compound	system	functional	remark	result
polar orthorhombic (Pca21) HfO2 with Ti on 6.25% of the cation sites	clamped to the polar phase's (001) plane at +2% biaxial strain, in its own lowest orientation, one quasi-random Hf30Ti2O64 cell	HSE06 on r2SCAN+rVV10 geometries	not checked against measurements	computed band gap (counting any defect levels) 4.72 eV
SnSSe (Se-Sn-S from the top) on ZrSe<sub>2</sub> in the AbC BcA stacking	sites lettered from the bottom, anions in capitals, strained to a common lattice	rev-vdW-DF2 with spin-orbit coupling	not checked against measurements; rough, as the gap is nearly or fully closed	computed band gap 0.02 eV
yttrium-doped Al<sub>0.67</sub>Sc<sub>0.33</sub>N, hexagonal BN-like polymorph with planarity enforced, 16.7% cation-site doping	clamped to the wurtzite phase's (0001) plane at -2% biaxial strain, one quasi-random Al24Sc16Y8N48 cell	r2SCAN+rVV10	the same calculation in HSE06 missed its lab check	computed band gap (counting any defect levels) 1.37 eV
HfO<sub>2</sub> (polar orthorhombic Pca2₁) doped with Sc on 6.25% of the cation sublattice and charge-balanced by vacancies on 1.56% of O sites	(111) film at +2% biaxial strain, one quasi-random Hf30Sc2O63 cell, uniform polarization reversal with oxygen crossing the cation planes, through Pbcm	HSE06 on r2SCAN+rVV10 geometries	-	computed band gap (at the transition state) 4.95 eV
Hf<sub>0.75</sub>Zr<sub>0.25</sub>O<sub>2</sub> (polar orthorhombic Pca2₁) doped with Al on 6.25% of the cation sublattice and charge-balanced by vacancies on 1.56% of O sites	stress-free, one quasi-random Hf23Zr7Al2O63 cell, uniform polarization reversal with the polar and spacer layers swapping roles	HSE06 on r2SCAN+rVV10 geometries	-	computed band gap (at the transition state) 5.40 eV
antipolar Hf<sub>0.5</sub>Zr<sub>0.5</sub>O<sub>2</sub>, orthorhombic, SG 61 (Pbca)	clamped to the polar phase's (101) plane at -2% biaxial strain, in its own lowest orientation, one quasi-random Hf16Zr16O64 cell	r2SCAN meta-GGA	not checked against measurements	computed band gap 4.54 eV
tetragonal (P42/nmc) HfO2 with Al on 6.25% of the cation sites and Mo on 3.12% of the cation sites	stress-free, one quasi-random Hf29Al2MoO64 cell	DFT (PBEsol)	not checked against measurements; the tetragonal cell is distorted, and is tetragonal only on average	computed band gap (counting any defect levels) 2.30 eV
carbon-doped HfO<sub>2</sub>, monoclinic P21/c polymorph, 3.12% anion-site substitution, 3.12% of O sites vacant as compensation	stress-free, Hf32C2O60 cell	HSE06 hybrid DFT	not checked against measurements	computed band gap (counting any defect levels) 3.70 eV
Hf<sub>0.5</sub>Zr<sub>0.5</sub>O<sub>2</sub> (polar orthorhombic Pca2₁) doped with Ba on 6.25% of the cation sublattice and charge-balanced by vacancies on 3.12% of O sites	clamped to the polar phase's (001) plane at 0% biaxial strain, in its own lowest orientation, one quasi-random Hf15Zr15Ba2O62 cell	DFT (PBEsol)	not checked against measurements	computed band gap (counting any defect levels) 3.72 eV
non-polar orthorhombic (Pbcn) Hf0.5Zr0.5O2 with Mg on 6.25% of the cation sites and Ta on 12.5% of the cation sites	stress-free, one quasi-random Hf13Zr13Ta4Mg2O64 cell	r2SCAN meta-GGA	not checked against measurements	computed band gap (counting any defect levels) 4.24 eV
ZnO (wurtzite), Cd content 8.33% of cation sites	(0001) film at -2% biaxial strain, one quasi-random Zn44Cd4O48 cell, lowest unconstrained path found for polarization reversal in 48 formula units	HSE06 on r2SCAN+rVV10 geometries	-	computed band gap (at the transition state) 2.31 eV
ZrO<sub>2</sub>:(Mg,W) in the polar Pca2₁ phase, on 3.12% and 3.12% of cation sites respectively	stress-free, one quasi-random Zr30MgWO64 cell, uniform polarization reversal with the polar and spacer layers swapping roles	HSE06 on r2SCAN+rVV10 geometries	the band's highest image may be no saddle; another path to the same state is lower	computed band gap (at the transition state) 4.52 eV
Zn-Si co-doped wurtzite AlN with 16.7% Zn and 16.7% Si on the cation sites	(0001) film at +2% biaxial strain, one quasi-random Al32Zn8Si8N48 cell, lowest unconstrained path found for polarization reversal in 48 formula units	HSE06 on r2SCAN+rVV10 geometries	-	computed band gap (at the transition state) 3.68 eV
8-formula-unit BaTiO<sub>3</sub> perovskite supercell with 2 Nd substituted for Ba and 2 Al for Ti	one quasi-random cell, stress-free, space group Cm	HSE06 on r2SCAN+rVV10 geometries	not checked against measurements; 4f levels left out	computed band gap 3.41 eV
polar orthorhombic (Pca21) Hf0.25Zr0.75O2 with Ti on 6.25% of the cation sites	stress-free, one quasi-random Zr23Hf7Ti2O64 cell, uniform polarization reversal with oxygen crossing the cation planes, through Pbcm	HSE06 on r2SCAN+rVV10 geometries	-	computed band gap (at the transition state) 4.76 eV
rock-salt BaO with 2 Ca for Ba in 16 formula units	one quasi-random cell, stress-free, space group Fmmm	DD-PBE0 on r2SCAN+rVV10 geometries	not checked against measurements; its symmetry isn't settled	computed band gap 3.93 eV
polar orthorhombic (Pca21) Hf0.25Zr0.75O2 with Gd on 6.25% of the cation sites and compensating vacancies on 1.56% of the O sites	stress-free, one quasi-random Zr23Hf7Gd2O63 cell, uniform polarization reversal with the polar and spacer layers swapping roles	HSE06 on r2SCAN+rVV10 geometries	4f levels left out	computed band gap (at the transition state) 5.15 eV
Sr-site-substituted SrHfO<sub>3</sub> in the perovskite structure (1 Zn per 8 f.u.)	stress-free, space group Pm	DFT (PBEsol)	not checked against measurements	computed band gap 4.14 eV
anatase TiO<sub>2</sub>:Lu,H (1 Lu replacing Ti, 1 interstitial H, 16-formula-unit cell)	lowest arrangement found, stress-free, space group Pm	DD-PBE0 on r2SCAN+rVV10 geometries	not checked against measurements; 4f levels left out	computed band gap 3.62 eV
Si-substituted Hf<sub>0.25</sub>Zr<sub>0.75</sub>O<sub>2</sub> (monoclinic, P21/c) with a Si cation fraction of 3.12%	stress-free, one quasi-random Zr24Hf7SiO64 cell	HSE06 hybrid DFT	not checked against measurements	computed band gap (counting any defect levels) 5.37 eV
polar Pca2₁ orthorhombic ZrO<sub>2</sub>	clamped to the polar phase's (101) plane at 0% biaxial strain, in its own lowest orientation	HSE06 on r2SCAN+rVV10 geometries	not checked against measurements	computed band gap 5.52 eV
antipolar orthorhombic (Pbca) HfO2 with Y on 6.25% of the cation sites and Nb on 6.25% of the cation sites	clamped to the polar phase's (001) plane at +2% biaxial strain, in its own lowest orientation, one quasi-random Hf28Y2Nb2O64 cell	HSE06 on r2SCAN+rVV10 geometries	not checked against measurements	computed band gap (counting any defect levels) 4.58 eV
tetragonal Hf<sub>0.5</sub>Zr<sub>0.5</sub>O<sub>2</sub> in P42/nmc with Ga at 3.12% and Sc at 3.12% of the cation sites and O vacancies at 1.56% of the O sites for charge neutrality	stress-free, one quasi-random Hf15Zr15GaScO63 cell	HSE06 hybrid DFT	not checked against measurements; the tetragonal cell is distorted, and is tetragonal only on average	computed band gap (counting any defect levels) 5.75 eV
Ca-substituted Pbca Hf<sub>0.5</sub>Zr<sub>0.5</sub>O<sub>2</sub> (antipolar orthorhombic), Ca/(all cations) = 6.25%, compensating O vacancy site fraction = 3.12%	clamped to the polar phase's (001) plane at 0% biaxial strain, in its own lowest orientation, one quasi-random Hf15Zr15Ca2O62 cell	DFT-LDA	not checked against measurements	computed band gap (counting any defect levels) 3.65 eV